Simulation summary

HSE06 + one-dimensional multiphonon theory run on GaP, substitutional Ru impurity at the Ga site (RuGa), net magnetization 2 μB (q = -1), 3 μB (q = -2) (remark: the spin is unsure; such values missed their lab check badly, and real capture can be far faster) finished: direct multiphonon capture cross-section at 300 K (electron capture at charge -1) = 8.8e-18 cm², direct multiphonon capture cross-section at 150 K (electron capture at charge -1) = 8.7e-19 cm², direct multiphonon capture cross-section at 450 K (electron capture at charge -1) = 2.7e-17 cm², direct multiphonon capture coefficient at 300 K (electron capture at charge -1) = 1.6e-10 cm³/s, activation energy of the capture cross-section near 300 K (electron capture at charge -1) = 0.08 eV
HSE06 on r2SCAN+rVV10 geometries run on a 5-layer stack of WS2 in AbA CaC BcB CbC BaB stacking, sites lettered from the bottom, anions in capitals (remark: not checked against measurements) finished: conduction band minimum relative to the vacuum above (at 0.53 of the way from Γ to K) = -3.856 eV, share of the conduction band minimum on layer 1 from the bottom = 3 %, share of the conduction band minimum on layer 2 from the bottom = 15 %, share of the conduction band minimum on layer 3 from the bottom = 38 %, share of the conduction band minimum on layer 4 from the bottom = 34 %, share of the conduction band minimum on layer 5 from the bottom = 9 %
PBEsol on r2SCAN+rVV10 geometries run on Y(Hf) substitutional point defect at the 180° domain wall with (110) wall plane in FE orthorhombic Pca2_1 Hf0.5Zr0.5O2, with the tetragonal pattern reversed and the polar layers in register, cations ordered in planes that alternate along c, charge -1, defect at (0, 0, 0) of the non-polar parent's cell, one defect per 74 Å² of wall, wall moving with oxygen crossing the cation plane (remark: not checked against measurements; depends on the cell's width) finished: barrier for the same area of wall without the defect = 0.256 eV
harmonic transition-state theory on RPBE//rev-vdW-DF2 run on surface reaction CH3OH* → CH3O* + H* on the Si-terminated IrSi(011) surface (axes b < a < c) finished: log10 of the forward rate constant in s⁻¹ (200 °C) = 11.2, log10 of the forward rate constant in s⁻¹ (300 °C) = 11.4, log10 of the forward rate constant in s⁻¹ (400 °C) = 11.6, log10 of the backward rate constant in s⁻¹ (300 °C, per site at unit coverages) = 3.4, log10 of the reaction probability per collision from the gas (300 °C) = -2.1